The etch step (*O)Si(CH3)3 + HF(g) → *OH + SiF(CH3)3(g) (HF breaking the last Si-O back bond) on methyl-capped low-cristobalite SiO2(101) with 2.4 trimethylsiloxyl groups and 2.4 OH per nm² (periodic surface cell, 1.63 nm² in area) was studied in r2SCAN+rVV10, where its zero-point energy contribution to the activation energy from the adsorbed state equals 0.00 eV, its zero-point correction to the apparent activation barrier, measured from the separated reactants equals 0.09 eV, its ΔZPE of adsorption before reaction equals 0.08 eV and its ΔE_ZPE for the reaction, from isolated reactants to isolated products equals 0.03 eV.
Within HSE06 on r2SCAN geometries, a Ga atom (neighbours O at 1.83, 1.85 and 1.86 Å; H at 1.60 Å; nearest metal Zn at 3.12 Å; 1.6 Å from the defect) at an O vacancy holding one H (charge +1; as H on metal; the missing O was bonded to 2 In, 1 Ga and 1 Zn; nearest metals Zn at 2.1 Å, Ga at 2.2 Å, In at 2.6 Å, In at 2.7 Å and Ga at 3.3 Å) in a-InGaZnO4 at a low density of 4.75 g/cm³ (remark: such values missed their lab check; a learned potential made the glass) is found to have a C_Q(⁷¹Ga) of 11.6 MHz and an EFG asymmetry parameter η of 0.66.
The reaction HfCl4 → HfCl3* + Cl* on bare a-HfO2 (1.19 nm² of surface per supercell) was studied in rev-vdW-DF2//r2SCAN+rVV10 (remark: r2SCAN+rVV10 missed its lab check on barriers; an unconfirmed saddle; one patch of a glass that a learned potential made; other bonds change too), where its transition-state energy relative to the separated reactants equals -3.15 eV.